{"compound": "monoclinic ZrO2", "space_group": "P21/c", "system": "Ag on Zr's site, charge -2, spin 1/2, about C1 symmetry, nucleus: Zr with 7 O at 1.97 to 2.28 Å, 3.84 Å from the atom with the most spin", "method": "r2SCAN on HSE06 geometries", "remark": "not checked against measurements; the sign means little, as η is near 1", "quadrupolar coupling constant of ⁹¹Zr [MHz]": 30.2}